{"compound": "CdAg₂GeS₂Se₂", "space_group": "Fmm2, orthorhombic", "method": "AM05", "volume per atom [A^3/atom]": 24}
{"compound": "Cd3Au2Zn", "space_group": "P4/mmm", "method": "PBEsol", "volume per atom [A^3/atom]": 18}
{"compound": "NiCu2Al", "space_group": "P4/mmm", "method": "EAM (force field)", "volume per atom [A^3/atom]": 13}
{"compound": "PtCo₃N", "space_group": "Pm3̄m, cubic", "method": "r²SCAN", "volume per atom [A^3/atom]": 11}
{"compound": "SnSi2", "space_group": "I-4m2", "method": "PET-OMat-S (machine-learned potential)", "volume per atom [A^3/atom]": 25}
{"compound": "Ga₂Rh₃Fe", "space_group": "P4/mmm, tetragonal", "method": "r²SCAN", "volume per atom [A^3/atom]": 13}
{"compound": "PbCs₂Cl₃I", "space_group": "I4mm, tetragonal", "method": "PBEsol", "volume per atom [A^3/atom]": 41}
{"compound": "NbAuF₆", "space_group": "Fm3̄m, cubic", "method": "SevenNet-l3i5+D3(BJ) (machine-learned potential)", "volume per atom [A^3/atom]": 21}